DFT results

## cubic perovskite BiAlO3 [Pm-3m], at 2 GPa
HSE06@PBE results
calculated band gap E_g: 3.05 eV

## Hf3SiO8 [P2/m, monoclinic], at 3 GPa
mBJ results
calculated lowest direct bandgap: 4.652 eV

## TaNb2N3 [P2_1/m, monoclinic], +1% uniaxial strain along [001]
r2SCAN results
longest N bond length in the first coordination shell: 2.301 Å
strain averaged over the two transverse directions: -0.411 %

## SiGe [R-3m], -2% uniaxial strain along [11-20]
PET-OMat-S (machine-learned potential) results
cell volume per atom: 21.7 Å³ per atom

## dreyerite (BiVO4), +2.4% uniaxial strain along [110], other dimensions held
PBE results
calculated band gap E_g: 2.77 eV

## Sc2C2IBr, two-dimensional structure
PBE results
ΔE_f: -0.96 eV per atom

## ZrVMn [Imma, orthorhombic], +1.5% uniaxial strain along [010]
PBE results
calculated band gap E_g: 0.00 eV

## Hf2Ru2VN5 [I4/mmm]
PBEsol results
spin polarisation of the electronic states near the Fermi level: 25.18 %

## PtPdGe2 [Pmc2_1, orthorhombic], +1% uniaxial strain along [001]
PBEsol results
a-axis lattice constant: 3.624 Å
unit cell dimension b: 6.125 Å
lattice parameter c: 5.785 Å
calculated density: 11.56 g/cm3
average nearest-neighbour interatomic distance: 2.490 Å
distance from platinum to the closest atom in its first coordination shell: 2.480 Å

## Li5SbO [F-43m, cubic]
MACE-MPA-0 (machine-learned potential) results
single-crystal elastic constant C11: 55.30 GPa
single-crystal elastic constant C12: 14.61 GPa
single-crystal elastic constant C44: -6.84 GPa

## WMo3Se8 [P-6m2]
rev-vdW-DF2 results
a-axis lattice constant: 3.303 Å
lattice parameter c: 26.08 Å
calculated density: 7.439 g/cm3
average nearest-neighbour interatomic distance: 2.541 Å
distance from molybdenum to the closest atom in its first coordination shell: 2.539 Å
longest Mo bond length in the first coordination shell: 2.540 Å

## Cs2FBr [Fm-3m, cubic]
r2SCAN results
remark: doubtful: the cell is unstable against strain in DFT
single-crystal elastic constant C11: 37.58 GPa
single-crystal elastic constant C12: 8.53 GPa
single-crystal elastic constant C44: -10.62 GPa

## WGeSi [Cm, monoclinic], +1.6% uniaxial strain along [001]
PBEsol results
a-axis lattice constant: 8.626 Å
unit cell dimension b: 3.243 Å
lattice parameter c: 12.84 Å
calculated density: 11.02 g/cm3
average nearest-neighbour interatomic distance: 2.627 Å
distance from tungsten to the closest atom in its first coordination shell: 2.603 Å

## AgCu2In [R-3m], at 4.5 GPa
r2SCAN results
cell volume per atom: 14.9 Å³ per atom

## TaNb3O8 [Cmmm, orthorhombic], -1% uniaxial strain along [001]
SevenNet-0 (machine-learned potential) results
energy difference ΔE with respect to the unstrained lattice: 0.489 meV per atom
axial stress under uniaxial loading (tensile positive): -1.291 GPa

## Cr2WMoN4 [P3m1]
PET-OMat-S (machine-learned potential) results
cell volume per atom: 9.3 Å³ per atom